DFT results

- Hf6Ta3Sn4C6 (P-3m1): PBEsol electron-phonon resistivity at 300 K along the direction of highest conductivity 19.11 micro-ohm cm, ratio of the resistivity along the least conductive direction to that along the most conductive 2.73, phonon-limited electrical resistivity at 77 K from the Ziman formula 3.83 micro-ohm cm, phonon-limited temperature coefficient of resistivity α (300 K) 0.393 % per K, electron momentum relaxation time at 300 K (Drude model) 11.3 fs, ħω_p (PBEsol) 4.22 eV
- C3 N4 Ti8 (P4_332): PBEsol electron-phonon resistivity at 300 K along the direction of highest conductivity 78.88 micro-ohm cm, ratio of the resistivity along the least conductive direction to that along the most conductive 1.00, phonon-limited electrical resistivity at 77 K from the Ziman formula 3.97 micro-ohm cm, phonon-limited temperature coefficient of resistivity α (300 K) 0.506 % per K, electron momentum relaxation time at 300 K (Drude model) 22.1 fs, ħω_p (PBEsol) 1.68 eV